Computed values

Ga3 In2 N4 Sb1 in Imm2 by DFT (PBEsol) => volume 16.4 A^3/atom